| Compound | Space group | Case | Theory | Density of states within about 0.4 eV of the Fermi level [states/eV per atom] |
|---|---|---|---|---|
| Nb$_{2}$W$_{2}$S$_{5}$Se$_{3}$ | P3m1 | at a pressure of 3 GPa | TASK | 0.402 |